DFT results

| Formula | Space group | System | Theory | E_surf [J m⁻²] |
|---|---|---|---|---|
| SrTe₂(001) surface | Pa3̄ | film 7.9 angstroms in thickness | PET-MAD-S 1.6 (machine-learned potential) | 0.27 |